At the PET-MAD-S 1.6+D3(BJ) (machine-learned potential) level, ordered Rb₀.₂Cs₀.₈Cl₀.₆Br₀.₄ (P4/mmm) shows an energy of formation of -2.27 eV/atom.
At the rev-vdW-DF2 level, Si₆C₅Ge (P3m1) shows a lattice constant a of 3.062 Å, a lattice constant c of 18.09 Å, a density of 3.404 g/cm³, a mean distance to the nearest neighbour of 1.936 Å, a shortest distance from C to its first shell of neighbours of 1.879 Å and a longest distance from C to its first shell of neighbours of 1.910 Å.
According to PBEsol, BC₂N (P222₁) (remark: without LO-TO splitting) has a top optical phonon of 1241 cm-1.
At the LDA level, ordered Si₀.₅Ge₀.₂₅Sn₀.₂₅ (P4̄m2) (biaxially strained by -1% in the (001) plane) shows an energy relative to the unstrained cell of 1.932 meV/atom and a mean in-plane stress, positive in tension of -1.316 GPa.
At the PBEsol level, δ-MgB₂H₈ (biaxially strained by +0.5% in the (100) plane) shows a volume of 8.4 Å³/atom.
At the PBE level, PtCoSi₂ (P2₁) (biaxially strained by -3% in the (001) plane) shows a longest distance from Pt to its first shell of neighbours of 3.194 Å and a strain normal to the (001) plane of 6.493 %.
According to PBEsol, VBr₂ (P3̄m1) (remark: not the ground state) has a net moment of 1.00 μB/atom.
At the PBEsol level, Hg3AsSe4I (P63mc) (at 3 GPa) shows a volume of 25.8 Å³/atom.
At the r²SCAN level, ZnBaF₄ (Cmc2₁) (uniaxially strained by +0.5% along [100]) shows an energy relative to the unstrained cell of 0.091 meV/atom and a uniaxial stress, positive in tension of 0.393 GPa.
At the r²SCAN level, GeSc₂Se₂Te₂ (I4̄m2) (biaxially strained by -0.8% in the (001) plane) shows an energy relative to the unstrained cell of 1.796 meV/atom and a mean in-plane stress, positive in tension of -1.297 GPa.
At the PBEsol level, ordered MgS₀.₅Se₀.₅ (P3m1) shows a density of 2.730 g/cm³, a mean distance to the nearest neighbour of 2.478 Å, a lattice constant a of 4.120 Å, a lattice constant c of 6.605 Å and a mean distance from the Mg site to its 4 nearest neighbours of 2.509 Å.
At the r²SCAN level, VMoO5 (I4mm) (on the lattice of HfMoO5) shows a density of states within about 0.2 eV of the Fermi level of 0.375 states/eV per atom.
According to MACE-MPA-0 (machine-learned potential), NbAg (Cmmm) (on the lattice of MoAg) has a bulk modulus of 216 GPa.
At the PBEsol level, Bi4TeSe3 (R-3m) (-1% biaxial strain in the (0001) plane) shows a density of states within about 0.2 eV of the Fermi level of 0.543 states/eV per atom, an energy relative to the unstrained cell of 1.581 meV/atom and a mean in-plane stress, positive in tension of -0.867 GPa.
At the PBEsol level, GeTaCSn (Pmm2) (at 4.5 gigapascals) shows a volume of 18.5 Å³/atom.
At the SevenNet-0 (machine-learned potential) level, VTi₂WO₈ (C222) (uniaxial ε_[010] = +3.6%, ε⊥ = 0) (remark: doubtful: it relaxed to a cell whose proportions differ from the given one's by over 8%) shows an energy relative to the unstrained cell of 8.079 meV/atom and a uniaxial stress, positive in tension of 5.822 GPa.
According to HSE06@PBE, ordered Sn₀.₅Si₀.₅C (P4̄m2) (biaxially strained by +3% in the (110) plane) has a computed band gap of 1.42 eV.
At the PBEsol level, Ge₆O (P3̄1m) (at 5 gigapascals) (remark: doubtful) shows a lattice constant c of 4.682 Å.
At the PBE+U level, Co3InGaO6 (Cm) shows a net moment of 0.00 μB/atom.
At the PBEsol level, CuCrTiS4 (Imma) (-0.5% biaxial strain in the (100) plane) shows a volume of 16.7 Å³/atom.
As measured, Bi2Se3 (R-3m) has a = 4.13, c = 28.55 Å and a density of 7500 kg/m³. According to PBE+D3(BJ), α-Bi₂Se₃ has a lattice constant a of 4.148 Å, a lattice constant c of 28.36 Å, a density of 7.721 g/cm³ and a mean distance to the nearest neighbour of 2.906 Å.
At the vdW-DF-cx level, NiFeP₂S₆ (C2) shows an energy of formation of -0.35 eV/atom.
According to SevenNet-l3i5 (machine-learned potential), Be₃CaO₈ (R3̄) has a volume of 7.0 Å³/atom.
At the PBE level, ordered W₀.₅Mo₀.₅N (Imm2) (uniaxially strained by +2% along [100]) shows a volume of 10.4 Å³/atom.